Rb3TaS4 (I-43m) was studied in r²SCAN+rVV10, where its net magnetization equals 0.0 μB per atom.